First-principles data

* 2H-GaSb: DFT (PBEsol) a 4.306 Å, length of lattice vector c 7.098 Å, volumetric mass density 5.579 g cm⁻³, average nearest-neighbour interatomic distance 2.642 Å, minimum distance from Sb to its nearest neighbors 2.642 Å, maximum first-shell bond length around antimony 2.654 Å; vs experiment: GaSb (cubic, F-43m): density 5.61 g/cm³
* InGaAl2O6 (R3), (0001)-plane biaxial strain: -3.6%, cell clamped out of plane: DFT (PBEsol) (remark: doubtful) harmonic mean of the directional hole effective masses 2.401 m_0